Simulation summary

crystal  case  functional  remark  Bader charge of F (ground state) [e]  Bader charge of F (with the core hole, counting its charge) [e]  adsorbate's gain of Bader electrons with the core hole (which overstates the charge transfer)
anatase TiO₂(001) hydroxylated to 4.7 terminal OH groups/nm²  F atom (bonded to Mo; F-Mo 1.83 Å; one of 2 alike) of intact adsorbed MoF6, coverage = 0.78/nm2  r²SCAN on r²SCAN+rVV10 geometries  the real surface's full reconstruction is left out; at best metastable, as a reacted form is lower  -0.52  0.07  0.33